Simulation summary

| Formula | Symmetry | Functional | Largest principal refractive index at 1550 nm |
|---|---|---|---|
| MgCd2GeTe2Se2 | P3m1 | r²SCAN+rVV10 with the gap of HSE06, with independent particles | 3.75 |
| NaAgAs₂Se₄ | Pc | r²SCAN with the gap of HSE06, with independent particles | 3.19 |
| LiHfPtGa | F4̄3m | r²SCAN with the gap of HSE06, with independent particles | 3.92 |
| Mo₅Si₂N₄Te₆S₂ | P3 | r²SCAN with the gap of HSE06, with independent particles | 3.64 |